Simulation summary

compound & case & method & remark & result \\
\hline
CH$_{3}$CCHC(CH$_{2}$)O* dissociation into CH$_{3}$CCHCCH$_{2}$* + O* on ScSi(010) (Sc/Si termination, c < a < b setting) & - & harmonic transition-state theory on rev-vdW-DF2 & this method missed its lab check on barriers; the program warned about an electronic state & log10 of the reverse reaction rate per site in s⁻¹ at unit coverages and 300 °C 0.3 \\
reaction Al(Me-amd)* → Al* + Me-amd* on Al-terminated θ-CuAl2(001) precovered with 10.9 Al per nm² & 1.46 nm² cell, Me-amd: N,N'-dimethylacetamidinate & harmonic transition-state theory on r²SCAN+rVV10//rev-vdW-DF2 & the same calculation in rev-vdW-DF2 missed its lab check on clean surfaces' barriers; an adsorbed state may be short-lived; the saddle has no imaginary mode on a rigid slab; the surface itself rearranges & log10 of the reverse reaction rate per site in s⁻¹ at unit coverages and 300 °C 7.7 \\
reaction Al(CH3)3* → Al(CH3)2* + CH3* on Al/Ni-terminated NiAl(110) precovered with 8.5 CO per nm² & 0.94 nm² cell & harmonic transition-state theory on rev-vdW-DF2 & this method missed its lab check on clean surfaces' barriers; the barrier may be far too high, as the top wasn't joined to the reactant; no saddle, as the path falls straight to the products & log10 of the reverse reaction rate per site in s⁻¹ at unit coverages and 300 °C 9.1 \\
CH$_{3}$OH* → CH$_{2}$OH* + H* on Mo(110) already carrying 10.7 × 10¹⁴ F adatoms/cm² & 1.12 nm² cell & harmonic transition-state theory on rev-vdW-DF2 & this method missed its lab check on clean surfaces' barriers; the layer rearranges into a higher form than its reference, and a lower one may exist; the layer has a lower arrangement that the search missed; the barrier may be too high, as the path starts above the reactants' lowest state; counts from the reactant's rearranged layer; the top may be too high, as its layer is in a higher form than the reactant's & log10 of the reverse reaction rate per site in s⁻¹ at unit coverages and 300 °C 3.5 \\
elementary step O$_{2}$* → 2 O* on the Si termination of tetragonal MoSi$_{2}$(112) at a precoverage of 7.3 O nm⁻² & 1.24 nm² cell & harmonic transition-state theory on optB88-vdW//rev-vdW-DF2 & the same calculation in rev-vdW-DF2 missed its lab check on clean surfaces' barriers; the surface itself rearranges; the layer rearranges into a lower form than its reference; the layer has a lower arrangement that the search missed; counts from the reactant's rearranged layer; the top may be too high, as its layer is in a higher form than the reactant's; may include a further rebuilding of the surface & log10 of the reverse reaction rate per site in s⁻¹ at unit coverages and 300 °C -40.3 \\
the reaction Co(acac)* → Co* + acac* on Al/Co-terminated CoAl(110) & acac: acetylacetonate & harmonic transition-state theory on RPBE//rev-vdW-DF2 & may include the slab's own magnetism; the program warned about an electronic state; DFT didn't follow the whole path & log10 of the reverse reaction rate per site in s⁻¹ at unit coverages and 300 °C 9.5 \\
scission of SiH$_{2}$I* into SiHI* and H* on the (100) face of the δ phase of Ni$_{2}$Si terminated by Ni (axes b < a < c) & - & harmonic transition-state theory on r²SCAN+rVV10//rev-vdW-DF2 & the same calculation in rev-vdW-DF2 missed its lab check on barriers & log10 of the reverse reaction rate per site in s⁻¹ at unit coverages and 300 °C 10.3 \\
the reaction SiH2I2* → SiH2I* + I* on Si-terminated ZrSi2(021) (axes c < a < b) & - & harmonic transition-state theory on RPBE//rev-vdW-DF2 & - & log10 of the reverse reaction rate per site in s⁻¹ at unit coverages and 300 °C -1.8; log10 of the reaction probability per incident gas molecule at 300 °C -7.4 \\